Simulation summary

Compound  Symmetry  Case  Theory  Remark  Result
Ta₂₃TiAl₆C₁₈  P31m  -  MS-B86bl  -  N(E) within ~0.4 eV of EF 0.291 states/eV per atom
Ni₇Cu₅  Pmm2  point defect Pt_Ni (site 3 of 5), substituted fraction x = 1/21  HSE12s  doubtful: the run may have ended in a false, metastable or unconverged electronic or spin state  N(E) within ~0.4 eV of EF 0.243 states/eV per atom; spin polarization ratio near the Fermi energy -4.21 %; total magnetization of the cell 19.73 μB; largest on-site spin moment 1.047 μB
Ti2Pt9In  P4/mmm  W substituting for Ti, 1 in 4  TM  -  N(E) within ~0.4 eV of EF 0.523 states/eV per atom
CaLa2CBi  P4/mmm  neutral Bi-on-Ca antisite, 30-atom cell  r²SCAN+SOC  -  N(E) within ~0.4 eV of EF 0.373 states/eV per atom
Sr₅BiAs₂  Fmmm  -  HSE06  -  N(E) within ~0.4 eV of EF 0.271 states/eV per atom
BaMg₈Al₄  I4/mmm  -  MS-PBEl  -  N(E) within ~0.4 eV of EF 0.376 states/eV per atom
BaAuZnIn  R3m  neutral point defect V_In, 32 atoms/cell  HSE06  -  N(E) within ~0.4 eV of EF 0.559 states/eV per atom
Ti₄O₅  I4/m  point defect C_O (5-fold site), 20% C doping  GFN1-xTB (tight binding)  -  N(E) within ~0.4 eV of EF 1.637 states/eV per atom